[transition-state theory on HSE06-D3(BJ)//r2SCAN+rVV10] non-crystalline SiO2 with 4.1 surface OH groups per square nanometer, reaction O-H* + Ru(tmm)(CO)3 → O-Ru(CO)3(tmm·H)* (Ru(tmm)(CO)3 = tricarbonyl(trimethylenemethane)ruthenium) at a full inhibitor layer of (tert-butyl)(dimethylamino)dimethylsilane (bound by SiMe2(tBu)(NMe2) + H* → SiC6H15* + C2H7N; 2.1 per nm²), less one molecule per cell,, 10 Pa gas pressure, 1.45 nm² cell (remark: not checked against measurements; from a constrained structure, not a true saddle; one patch of a glass that a learned potential made; the slab has a lower form; with estimated vibrations): Arrhenius Ea of the reaction from the adsorbed state at 250 °C = 1.20 eV, decadic logarithm of the rate coefficient in s⁻¹ for reaction out of the adsorbed state at 250 °C = 0.4, log10(k_rev/s⁻¹) at 250 °C = 4.2, log10 of the one-way (forward) rate per site in s⁻¹ at 250 °C, with no reverse reaction = -7.5